Calculated properties

transition-state theory on r²SCAN-D4//PBE0-D3(BJ) with Lindemann falloff predicts that the gas-phase reaction Al(CH2CHCH2)(N(CH3)2)2 → AlH(CH2CHCH2)(N(CH3)2) + CH3NCH2 (remark: the same calculation in ωB97M-V missed its lab check on main-group rates; the saddle lies below the separated products) has a log10 of the rate constant in s⁻¹ at 300 °C in 100 Pa of N<sub>2</sub> of -1.2.
RPBE//rev-vdW-DF2 gives AlH(CH3)2F adsorbed on Al-terminated RuAl(100) precovered with 13.0 F per nm² (1.07 nm² cell) (remark: the same calculation in rev-vdW-DF2 missed its lab check on clean surfaces; the surface itself rearranges; the layer rearranges into a higher form than its reference, and a lower one may exist; it binds differently on the clean surface) an E<sub>ads</sub> − E<sub>ads</sub>(clean surface), positive if weaker of 2.63 eV.
GGA-PBEsol predicts that 6-atom Cu cluster on CH<sub>3</sub>-covered Si(111) with full coverage of one CH<sub>3</sub> on each top-layer Si atom (lowest-energy isomer identified, without surface reaction) (remark: the same calculation in r2SCAN+rVV10 missed its lab check; an atom lies within the surface; may include a change of the surface itself; includes the cost of raising sunken adatoms to the surface) has a ΔE for detaching one adatom to infinite separation on the surface of 0.64 eV.
a collision-limit estimate on PBE0-D3(BJ) gives the gas-phase reaction BMe2(iPr) → BMe2 + iPr (remark: not checked against measurements) an upper-bound log10 k(p→∞) at 200 °C, with k in s⁻¹ of -22.1, an upper-bound log10 k(p→∞) at 300 °C, with k in s⁻¹ of -14.8 and an upper-bound log10 k(p→∞) at 400 °C, with k in s⁻¹ of -9.6.
B3LYP-D4/C-PCM predicts that the intermediate in the aqueous cleavage of the Ge-O bond of GeH2(GeH3)-OH (a cluster model of germanium) by HF2⁻ (3 further explicit waters, etchant at 1 mol/L, associative path; at this point: adduct) has a r(Ge–O_leaving) of 2.399 angstrom, a Ge-F bond length (entering group) of 1.885 angstrom and a ∠(new bond, bond to LG) of 175 degrees.
rev-vdW-DF2//r²SCAN+rVV10 predicts that the etch step *AlCl + HCl(g) → *AlCl-Cl + H (on 1 O) (HCl splitting its H-Cl bond; once the site has reacted with 1 HCl) on bare α-Al2O3(0001) (1.37 nm² cell) (remark: not checked against measurements; a barrierless path may exist) has a reaction barrier with respect to the adsorbed reactant of 0.79 eV, a transition state energy with respect to the separated reactants of -0.03 eV and a reverse barrier of 0.23 eV.
r²SCAN+rVV10 gives the reaction Al* + 3 F* + 3 SiCl4(g) → Al vacancy + AlCl3(g) + 3 SiFCl3(g) at a top Al atom (originally bonded to 5 F) on AlF<sub>3</sub> in the amorphous phase (A = 1.39 nm² per surface cell) (remark: this method missed its lab check on which materials etch; one site of one small amorphous model) a total reaction energy per atom removed of 3.43 eV.
r2SCAN meta-GGA gives an excess Ga atom dissolved in OSG (SiCOH) with 1 methyl : 3 Si (charge state +1, averaged over cells) (remark: the glass is a bond-switching model) a Bader net charge q<sub>B</sub> of Ga at the initial site of the migration path of 0.85 e, a M<sub>tot</sub> at the migration IS of 0 μB, a distance from Ga to its nearest atom at the start of migration of 2.28 angstrom and a strain energy of the glass in the initial state of migration of 0.45 eV.
binary-encounter-Bethe (BEB) theory on Hartree-Fock orbitals with an ωB97M-V threshold predicts that gaseous In(OMe)3 (name: trimethoxoindium) (remark: not checked against measurements) has a total electron impact ionisation cross-section at 10 eV of 0.0205 Å², a total electron impact ionisation cross-section at 12 eV of 0.791 Å², a total electron impact ionisation cross-section at 15 eV of 2.24 Å², a total electron impact ionisation cross-section at 20 eV of 5.42 Å², a total electron impact ionisation cross-section at 30 eV of 10.6 Å² and a total electron impact ionisation cross-section at 50 eV of 15.6 Å².
HSE06-D3//r²SCAN+rVV10 gives Ti(NMe2)4 adsorbed on 4H-SiC(0001), with one H on each top Si atom (molecular adsorption, coverage 1.02 nm⁻²) (remark: not checked against measurements) an adsorption energy E<sub>ads</sub> (negative = exothermic) of -0.73 eV.
rev-vdW-DF2 predicts that Al(CH<sub>3</sub>)<sub>2</sub>Br_ads → Al(CH<sub>3</sub>)<sub>2</sub>_ads + Br_ads on aluminum-terminated Al<sub>3</sub>Ti(110) (remark: this method missed its lab check; only an estimate, as no saddle converged; the top lies below the separated reactants or products) has a transition-state energy referenced to the vapor-phase reactant of -1.25 eV.
r2SCAN meta-GGA gives an extra Hf atom in amorphous Ti42C17N41 (relaxed from the largest voids, mean over sites) (remark: a learned potential made the glass) a q<sub>Bader</sub>(Hf) at the energy minimum of 2.17 e, a Bader volume of Hf at rest of 12.3 Å³, an on-site magnetic moment of hafnium in its relaxed configuration of 0.0 μB and a d<sub>NN</sub> of Hf at its relaxed site of 2.08 angstrom.
ωB97X-D3(BJ) gives gaseous BMeBr⁻ (singlet, anion of: bromo(methyl)boron) a boron–carbon distance of 1.603 angstrom, a boron–bromine distance of 2.153 angstrom and a ∠Br–B–C of 102 degrees.
RPBE on rescaled rev-vdW-DF2 geometries predicts that C in place of one Ru atom 2.3 Å below the Ru(10-11) surface (C relaxes off the site) (remark: the same calculation in rev-vdW-DF2 missed its lab check on pure metals; metastable, as a structure with a displaced host atom lies lower) has an energy cost of replacing one ruthenium atom by carbon, relative to gaseous CH<sub>4</sub> less 2 H<sub>2</sub> and to solid ruthenium of 4.45 eV and a segregation energy relative to the equivalent site 4.4 Å below the surface (negative if this site is favored) of -0.20 eV.
LAK on r²SCAN geometries gives an In atom (bonded to 6 O; 3.73 Å from the defect) at an O vacancy (charge 0; the missing O was bonded to 3 In; nearest metals In at 1.7 Å, In at 2.0 Å, In at 2.1 Å, In at 3.7 Å and In at 3.7 Å) in amorphous In-Ga oxide (In:Ga = 3:1) (remark: such values missed their lab check, which had only other elements; a learned potential made the glass; the structure isn't a minimum in HSE06; it may ionize in a larger cell) a nuclear quadrupole interaction constant C_Q(¹¹⁵In) of -236 MHz.
ωB97M-V/SMD//B3LYP-D4 gives the third transition state in the aqueous cleavage of the Si-O bond of Si(NH2)3-OSiH3 (a cluster model of silicon oxynitride) by acid hydrolysis with H3O⁺ (3 further explicit waters, etchant at 1 mol/L, associative path; at this point: Si-O forms and 2 H transfers) a Si–O(leaving group) Wiberg bond index of 0.61, a charge of the central Si in Knizia's intrinsic atomic orbital scheme of 1.76 e, an IAO charge on the leaving O of -1.03 e and a forming-bond Si–O Wiberg index of 0.37.
transition-state theory on PBE0-D3(BJ) gives the gas-phase reaction Sn(OtBu)4 → Sn(OH)(OtBu)3 + Me2C=CH2 (remark: not checked against measurements) a log10 of the high-pressure-limit rate constant in s⁻¹ at 200 °C of -10.7, a log10 of the high-pressure-limit rate constant in s⁻¹ at 300 °C of -6.3 and a log10 of the high-pressure-limit rate constant in s⁻¹ at 400 °C of -3.2.
rev-vdW-DF2//r²SCAN+rVV10 predicts that an inhibitor layer of butanethiol (bound by BuSH + NH2* → C4H9S* + NH3) on amorphous Si3N4 with 4.3 NH2 and 4.3 NH per nm² (1.16 nm² cell) (remark: r2SCAN+rVV10 missed its lab check on layers' densities and losses; one patch of a glass that a learned potential made; the slab has a lower form; this layer may not form) has a saturation coverage, until sites run out or further molecules gain over 0.5 eV less than the first of 3.4 molecules per nm².
optB88-vdW on rev-vdW-DF2 geometries predicts that an ordered monolayer of the phosphonic acid C6H2F5O3P (R-PO(OH)2 → RPO3H* + H*, R = pentafluorophenyl, H* on a surface anion) on clean Cu<sub>2</sub>O(111) surface (3.23 molecules/nm², 2 per cell) (remark: this kind of calculation missed its lab check; such changes were mostly too negative; a non-stoichiometric surface may be more stable; includes a rearrangement of the surface) has a work function change upon coating (vacuum level shift, no band bending) of 0.58 eV.
optB88-vdW//rev-vdW-DF2 predicts that the step in which adsorbed RhCl(CO)<sub>2</sub> and adsorbed H react to give adsorbed Rh(CO)<sub>2</sub> and adsorbed HCl on Al/Rh-terminated RhAl(110) (remark: this method puts whole depositions too far uphill) has a reaction energy with each species adsorbed separately of 0.72 eV.
rev-vdW-DF2 predicts that AlMe2Cl adsorbed on Pt(111), with a quarter layer of O in fcc hollows (2×2) (coverage 0.94 per nm², reacted: split into AlCH3Cl (on O and Pt) and CH3 (on O), 1 Al-C bond opened) (remark: not checked against measurements; counts from the monomer, though the vapour can be largely dimers; other products may be lower) has a reactive chemisorption energy, gas-phase reference (negative = exothermic) of -3.26 eV.
HSE06 ΔSCF on r²SCAN geometries gives a Zn atom (neighbours O at 1.96, 1.97 and 2.14 Å; H at 1.63 Å; nearest metal Zn at 2.90 Å; 1.63 Å from the defect) at interstitial H (charge -1; as H on metal; nearest metals Zn at 1.6 Å, Zn at 1.8 Å, In at 2.6 Å, In at 2.8 Å and Zn at 3.2 Å) in amorphous In-Zn-O with In:Zn = 1:1 (remark: not checked against measurements; a learned potential made the glass; usually not the lowest form at this charge; includes a lasting rearrangement of the glass; without the cell's charged background, about 0.2 eV higher per unit of positive charge) a Zn 2p chemical shift in binding energy, referenced to the average of all Zn sites in the defect-free film of 0.19 eV.
ωB97M-V without VV10//ωB97X-D3(BJ) predicts that gaseous Hf(GeH3)Cl3 (name: trichloro(germyl)hafnium) has a dipole moment μ of 0.76 D.
r²SCAN+rVV10 gives non-polar orthorhombic (Pbcn) HfO2 with Gd on 3.12% of the cation sites, Sc on 3.12% of the cation sites and compensating vacancies on 1.56% of the O sites (stress-free, one quasi-random Hf30GdScO63 cell) an average Bader charge of Gd of 2.20 e, an average Bader charge of Hf of 2.73 e, an average Bader charge of Sc of 2.14 e and an average Bader charge of O of -1.37 e.